* GaIn3AsP3 in R3m: LDA mean atomic volume 24.2 Å3/atom
* Mg3STe2 in Imm2: PET-OMAD-S (machine-learned potential) mean atomic volume 29.3 Å3/atom
* CuCaSi3 in I4mm, lattice parameters set to CaPtSi3 values: MS0 D(E) averaged from about 0.2 eV below to about 0.2 eV above EF 0.192 states/eV per atom
* PdCuY2 in Fm-3m: MS2 mean atomic volume 20.9 Å3/atom